DFT results

| Crystal | Space group | Case | Method | Remark | Principal ⁸⁷Sr hyperfine value (smallest in size) [MHz] | Principal ⁸⁷Sr hyperfine value (middle in size) [MHz] | Principal ⁸⁷Sr hyperfine value (largest in size) [MHz] |
|---|---|---|---|---|---|---|---|
| tetragonal strontium titanium oxide | I4/mcm, no. 140 | pair made of magnesium replacing titanium and fluorine replacing oxygen, charge 0, spin 1/2, on the O site with 4 Sr and 2 Ti at a mean 2.49 Å, about C1 symmetry, nucleus: Sr with 11 O at 2.61 to 2.92 Å and 1 F at 2.97 Å, 2.72 Å from the atom with the most spin | hybrid DFT (HSE06) | this charge is never the stable one; some of the distortion may be the host's own; the isotropic part lacks core polarization | 2.63 | 3.81 | 3.99 |
| HfZrO$_4$ (hafnium zirconate) | Pc, no. 7 | pair made of tantalum replacing hafnium and strontium replacing hafnium, polar orthorhombic phase, Hf and Zr in alternate (001) planes, charge 0, spin 1/2, about C1 symmetry, nucleus: Sr with 8 O at 2.32 to 3.05 Å, part of the defect, 2.33 Å from the atom with the most spin | hybrid DFT (HSE06) | this charge is never the stable one; the isotropic part lacks core polarization | -12.3 | -12.3 | -32.9 |